the gas-phase oxidative addition IrH(PF3)3 + HCl → IrH2Cl(PF3)3 | transition-state theory with Eckart tunneling on ωB97M-V//ωB97X-D3(BJ) (remark: this method missed its lab check on rates; may be far slower at low pressure) | log10(k∞/k_coll) at 100 °C -4.6 | log10(k∞/k_coll) at 200 °C -4.6 | log10(k∞/k_coll) at 300 °C -4.6 | log10(k∞/k_coll) at 400 °C -4.6
GaP (gallium phosphide), nitrogen-for-phosphorus substitution next to a vacancy on the gallium sublattice (NP–VGa), charge -1, spin 1, about C3v symmetry, nucleus: Ga with 4 P at 2.36 to 2.37 Å, 4.6 Å from the atom with the most spin, mean of 6 alike | HSE06 (remark: the isotropic part lacks core polarization) | A_iso(⁶⁹Ga) -4.25 MHz | dipolar hyperfine coupling T(⁶⁹Ga) (A∥ = A_iso + 2T) -0.12 MHz
defect complex of an oxygen vacancy and an added hydrogen atom near the a-ZrO2/a-SiO2 heterointerface, within non-crystalline ZrO2, 1.2 Å from interface no. 1 | HSE06 (remark: one site in one model; a metastable level; the passivant doesn't stay bonded at the defect; includes a wider rearrangement of the stack; this method missed its lab check) | defect level (+2/+1) above EV of a-ZrO2 2.53 eV
Ge(111) with a single hydrogen atom chemisorbed on each first-layer germanium atom, etch step (*Ge)SiH2F + HF(g) → *GeH + SiH2F2(g) (HF breaking the last Si-Ge back bond), A_cell = 1.25 nm² | RPBE//r2SCAN+rVV10 (remark: not checked against measurements) | reactant adsorption energy (negative if bound) -0.05 eV | relative energy of the separated products (separated reactants = 0) -1.22 eV | energy of the adsorbed products relative to the separated reactants -1.14 eV | desorption energy of the gas-phase product -0.07 eV
OsSi (osmium monosilicide) (Pm-3m, cubic), freestanding (110) thin film (t = 0.42 nm), thickness of 2 atomic planes | RPBE on rescaled r2SCAN geometries | g(EF), electronic density of states per atom at the Fermi level 1.02 states/(eV atom)
Ru2Al3 (I4/mmm), Ag migration by the vacancy mechanism, on Al's site, paired with a vacancy of Al | RPBE on r2SCAN geometries (remark: the same calculation in r2SCAN missed its lab check; an upper bound) | activation energy of diffusion at a fixed vacancy concentration 0.78 eV
gaseous SiO(OH)2, name: dihydroxooxosilicon | binary-encounter-Bethe (BEB) theory on G0W0 levels//ωB97X-D3(BJ) (remark: not checked against measurements) | k_ion (Maxwellian electrons, kBT = 2 eV) 9.6e-17 m³/s | k_ion (Maxwellian electrons, kBT = 3 eV) 9.9e-16 m³/s | k_ion (Maxwellian electrons, kBT = 5 eV) 7.7e-15 m³/s | k_ion (Maxwellian electrons, kBT = 10 eV) 4.6e-14 m³/s
GaN (gallium nitride), arsenic-for-nitrogen substitution next to a magnesium-for-gallium substitution (AsN–MgGa), charge 0, spin 1/2, about C3v symmetry, nucleus: N with 3 Ga at 1.91 to 1.93 Å and 1 Mg at 2.00 Å, 3.24 Å from the atom with the most spin, mean of 3 alike | HSE06 | principal component of A(¹⁴N) with the smallest absolute value 4.18 MHz | principal component of A(¹⁴N) with the second-largest magnitude 4.21 MHz | largest-magnitude principal value of the ¹⁴N hyperfine tensor 14.3 MHz | core-polarization correction to the ¹⁴N Fermi-contact hyperfine coupling -3.31 MHz
O vacancy plus H close to the interface between orthorhombic-phase HfO2(100) and amorphous SiO2, in orthorhombic HfO2, 0.7 Å from interface 1 | HSE06 (remark: one site in one model; not checked against measurements) | E_bind of H (isolated-atom reference, positive = stable against loss of the atom), same charge +1 with and without the atom 3.73 eV | E_bind of H (isolated-atom reference, positive = stable against loss of the atom), same charge 0 with and without the atom 3.00 eV | E_bind of H (isolated-atom reference, positive = stable against loss of the atom), same charge -1 with and without the atom 3.20 eV | binding energy (positive if bound) relative to a free H atom (Fermi level at the CBM of orthorhombic HfO2) 3.08 eV
non-crystalline In-Zn oxide of metal composition In:Zn = 5:1, O atom (bonded to 4 In at 2.07 to 2.38 Å), melt-quench model no. 4, without defects | r2SCAN with semicore states (remark: such values missed their lab check; a learned potential made the glass) | NQCC C_Q for ¹⁷O 2.80 MHz
reaction Si3H8* → SiH3SiH2SiH2* + H* on Si-terminated tetragonal MoSi2(112) precovered with 3.6 (Cp) per nm², slab cell with a surface area of 1.65 nm² | r2SCAN+rVV10//rev-vdW-DF2 (remark: the same calculation in rev-vdW-DF2 missed its lab check on clean surfaces' barriers; the layer rearranges into a higher form than its reference, and a lower one may exist; the search may have missed a lower arrangement of the layer) | activation energy from the adsorbed reactant 1.10 eV | reverse barrier referenced to the products adsorbed separately 1.22 eV | transition-state energy referenced to the vapour-phase reactant 0.67 eV
amorphous In-Ga-Zn-O (In:Ga:Zn = 2:1:2), O atom (bonded to 2 In and 2 Zn; 3.14 Å from the defect) at an O vacancy holding one H (charge -1; as H on metal; the missing O was bonded to 1 In, 1 Ga and 1 Zn; nearest metals Ga at 1.5 Å, Zn at 1.9 Å, In at 2.0 Å, Zn at 3.4 Å and Zn at 3.7 Å) | r²SCAN (remark: not checked against measurements; a learned potential made the glass; it may ionize in a larger cell; metals trap two of the electrons, and in HSE06 such forms are almost never as stable as charge +1; without the cell's charged background, about 0.2 eV higher per unit of positive charge; with the core hole its sign may differ) | O 1s binding energy shift without final-state effects, relative to the O average in the defect-free film 0.32 eV | initial-state oxygen 1s core-electron binding energy minus that of the same atom without the defect 0.01 eV
(101) surface of α-cristobalite SiO2 with 4.9 Q³ silanols/nm², band of the rock of CH3 bonded to Si (the 3rd highest in wavenumber of 3 such; one mode per cell) at the reacting site before the step O-SiMe3* + GaMe3 → O-GaMe2* + SiMe4 (earlier: SiMe3(NMe2) binds at O-H and loses NMe2 as HNMe2), 1.6 nm² per periodic cell | r2SCAN+rVV10 (remark: not checked against measurements; less sure, as it couples to atoms that were held) | infrared band strength per cell for out-of-plane polarisation 0.1 km/mol
otherwise clean pseudomorphic Si0.5Ge0.5(001)-2×1 on Si (−2.0% in-plane strain), reaction SiHCl* → SiCl* + H* (decomposition of an adsorbed fragment; the group's H moves to a surface Ge atom that is bonded to its site) bridging neighbouring atoms of two dimers in one row (Si and Si), in-plane supercell area 2.36 nm² | transition-state theory on r2SCAN+rVV10 (remark: this method missed its lab check on barriers; one random arrangement of the alloy; the reference surface relaxed to a lower form) | common logarithm of the reaction rate constant over the barrier (s⁻¹) at T = 400 °C 6.4 | common logarithm of the reaction rate constant over the barrier (s⁻¹) at T = 600 °C 7.9 | common logarithm of the reaction rate constant over the barrier (s⁻¹) at T = 800 °C 9.0 | common logarithm of the reaction rate constant over the barrier (s⁻¹) at T = 1000 °C 9.7
single Ta adatom on free-standing pristine monolayer 1H-WSe2 under 2% biaxial tensile strain | HSE06+rVV10 on r2SCAN+rVV10 geometries (remark: the same calculation in r2SCAN+rVV10 missed its lab check) | binding energy at the most stable site, relative to the free atom (positive = bound) 5.31 eV
HfZrO4 (P21), interstitial Pt, an ordered alloy | r²SCAN | nearest-neighbour Pt–O distance, charge state +4 1.98 Å | nearest-neighbour Pt–O distance, charge state 0 2.02 Å | nearest-neighbour Pt–Hf distance, charge state -4 2.38 Å
non-crystalline Ga-Zn oxide of metal composition Ga:Zn = 1:2, 84 O atoms, melt-quench model no. 3, without defects | r²SCAN (remark: not checked against measurements; a learned potential made the glass) | site-to-site standard deviation of the initial-state oxygen 1s core-level shift 0.42 eV | most negative deviation of the initial-state oxygen 1s binding energy from its mean -0.94 eV | maximum initial-state O 1s CLS (site BE minus the atoms' mean BE) 0.91 eV
cyclo[C(CH3)CH2CH2CHCH] adsorbate on Si-terminated ZrSi2(021), Miller indices for c < a < b | RPBE//rev-vdW-DF2 (remark: the same calculation in rev-vdW-DF2 missed its lab check) | energy of formation from CH4(g) and H2(g) 6.39 eV
the gas-phase protolysis WF6 + CH3SH → W(CH3S)F5 + HF | transition-state theory with Eckart tunneling on CCSD(T)//ωB97X-D3(BJ) (remark: the same calculation in ωB97M-V missed its lab check on rates; its basis overbinds saddles with such heavy atoms, so the barrier is probably too low) | common logarithm of the high-pressure limiting rate coefficient in cm³ molecule⁻¹ s⁻¹ at 100 °C -27.9 | common logarithm of the high-pressure limiting rate coefficient in cm³ molecule⁻¹ s⁻¹ at 200 °C -25.0 | common logarithm of the high-pressure limiting rate coefficient in cm³ molecule⁻¹ s⁻¹ at 300 °C -23.0 | common logarithm of the high-pressure limiting rate coefficient in cm³ molecule⁻¹ s⁻¹ at 400 °C -21.7
Zn4SeS3 (P-43m, cubic), interstitial argon atom (Ar_i), ordered alloy, elemental reference states for all atomic chemical potentials | r2SCAN with HSE06 band edges (remark: a lower state may be missing; not checked against measurements) | energy of defect formation with the Fermi level at the gap centre 4.57 eV | equilibrium charge state for a mid-gap Fermi level 0.00 e
tetragonal P42/nmc HfO2 with La and V substituting 3.12% and 3.12% of the cations, respectively, zero stress, one Hf30LaVO64 special quasirandom structure (SQS) | r2SCAN+rVV10 (remark: not checked against measurements; the tetragonal cell is distorted, and is tetragonal only on average) | shortest lattice parameter of the pseudocubic cell 5.069 Å | intermediate pseudo-cubic cell parameter 5.077 Å | longest pseudocubic lattice constant 5.216 Å
non-crystalline In-Zn oxide of metal composition In:Zn = 1:3, O atom (bonded to 2 In and 2 Zn; 3.72 Å from the defect) at interstitial H (charge -1; as H on metal; nearest metals Zn at 1.6 Å, Zn at 1.7 Å, Zn at 2.0 Å, Zn at 2.6 Å and Zn at 3.4 Å) | r²SCAN (remark: not checked against measurements; a learned potential made the glass; usually not the lowest form at this charge; without the cell's charged background, about 0.2 eV higher per unit of positive charge; with the core hole its sign may differ) | O 1s binding energy shift without final-state effects, relative to the O average in the defect-free film 0.02 eV | initial-state oxygen 1s core-electron binding energy minus that of the same atom without the defect -0.03 eV
the aqueous cleavage of the Si-Si bond of SiH3-SiH3 (a cluster model of silicon) by water, 2 further explicit waters, in pure water, direct path with no adduct | ωB97M-V/C-PCM//B3LYP-D4 (remark: this method missed its lab check; the change with temperature is unreliable) | log10 of the Eyring rate constant per bond (s⁻¹) in pure water at 80 °C -11.4 | log10 of the Eyring rate constant per bond (s⁻¹) in pure water at 160 °C -8.3
MgZn7Se8 (F-43m, cubic), bismuth-for-zinc substitution (BiZn), ordered alloy, 4-fold Se-coordinated 4b site, mean host bond length 2.47 Å, pure-element chemical potentials | HSE06 (remark: not checked against measurements) | energy of defect formation with the Fermi level at the gap centre 2.35 eV | equilibrium charge state for a mid-gap Fermi level 1 e | energy of formation for net charge +1 with the electron chemical potential at the VBM 1.10 eV | energy of formation for net charge 0 with the electron chemical potential at the VBM 3.22 eV
hydrolytic cleavage of the silicon–nitrogen bond of the SiCN model compound SiF3-N(CH3)2 facilitated by aqueous H3PO4, 1 M etchant, 3 more waters treated explicitly, associative channel | PBE0-D3(BJ)/SMD//B3LYP-D4 (remark: this method missed its lab check) | free energy of adduct intermediate IM3 with respect to the isolated reactants at 25 °C -51.8 kJ mol⁻¹ | G_rel of the product complex (25 °C, reference: infinitely separated reactants) -93.7 kJ mol⁻¹
Cu (copper) (Fm-3m, cubic), Co impurity on the (111) surface, Co adatom at an fcc hollow site on the terrace, unreconstructed vicinal (557) surface, A-type steps, terrace width 12.4 Å, one Co per 7.6 Å of step length | PBEsol | atomic magnetic moment of cobalt 1.9 μ_B
CH3 adsorbed on Si-terminated NbSi2(10-12) precovered with 7.8 CH3 per nm², slab cell with a surface area of 1.53 nm² | rev-vdW-DF2 (remark: the surface itself rearranges; the layer rearranges into a higher form than its reference, and a lower one may exist; may include a further rebuilding of the surface) | Bader charge on the adsorbate (net) -0.70 e | change in surface work function after adsorption 0.09 eV | highest harmonic vibrational frequency of the adsorbate 3059 cm-1
gaseous BMe(NH2)2, name: diamino(methyl)borane | binary-encounter-Bethe (BEB) theory on G0W0 levels//ωB97X-D3(BJ) (remark: not checked against measurements) | energy of the electron-impact ionisation cross-section maximum 74 eV
rhombohedral bismuth selenide (R-3m, rhombohedral), carbon-for-selenium substitution (CSe), 6c Wyckoff site, 3 Bi neighbors at an average of 2.85 Å, chemical potentials referenced to the elemental phases (Δμi = 0) | r2SCAN+rVV10 with HSE06 band edges (remark: not checked against measurements) | energy of defect formation with the Fermi level at the gap centre 5.26 eV | equilibrium charge state for a mid-gap Fermi level -1 e
Ag diffusion along the Cu(111)/β-Si3N4(0001) coincidence interface, periodic interface cell with 9:1 surface cells, 0° between the lattices, Si3N4 strain -0.3% × -0.3% | RPBE (remark: the same calculation in r2SCAN missed its lab check; an idealized interface; may depend on the cell's width) | silver interstitial or interstitialcy migration barrier in the [-101] direction 1.78 eV | silver interstitial or interstitialcy migration barrier in the [1-21] direction 1.78 eV
baddeleyite-type hafnium oxide, scandium-for-hafnium substitution next to a scandium-for-hafnium substitution (ScHf–ScHf), charge -1, spin 1/2, about C1 symmetry, nucleus: O with 2 Sc at 2.14 to 2.17 Å and 1 Hf at 2.21 Å, with the most spin | HSE06 (remark: this charge is never the stable one) | p-orbital spin population in the atom's PAW sphere 0.680 electrons
monoclinic gallium oxide, titanium-for-gallium substitution (TiGa), charge 0, spin 1/2, on the Ga site with 6 O at a mean 2.00 Å, about Cs symmetry, nucleus: O with 3 Ga at 1.86 to 2.05 Å and 1 Ti at 2.14 Å, 2.14 Å from the atom with the most spin, mean of 2 alike | PBEsol on HSE06 geometries | isotropic hyperfine parameter a for ¹⁷O -7.56 MHz | A_dip(¹⁷O) (A∥ = A_iso + 2A_dip) -0.99 MHz | ¹⁷O quadrupole coupling constant -2.65 MHz | spin-up minus spin-down electron count in the atom's Voronoi cell 0.014 electrons